DFT results

Q: What does r2SCAN+rVV10 give for the reaction Mo(CO)6 → Mo(CO)5* + CO* at a full inhibitor layer of pyrrole (bound by pyrrole → C4H4N* + ½ H2; 4.7 per nm²) on bare W(110) (1.48 nm² cell) (remark: an unconfirmed saddle; the inhibitors move aside, over an unknown barrier)?
A: The reacting Mo–C bond distance at the saddle point is 2.49 Å, the reacting Mo–W bond distance at the saddle point is 4.72 Å and the reacting C–W bond distance at the saddle point is 3.00 Å.

Task: estimate the r2SCAN+rVV10 result for the reaction Mo(CO)6 → Mo(CO)5* + CO* at a full inhibitor layer of pivalic acid (bound by tBuCOOH → C5H9O* + O* + ½ H2; 2.6 per nm²), less one molecule per cell, on clean molybdenum (110) surface (cell footprint 1.54 nm²).
Answer: reacting Mo-C distance at the transition state (shorter of two) 2.42 Å, TS Mo···C distance, longer reacting contact 2.62 Å and reacting Mo–Mo distance in the transition state 2.97 Å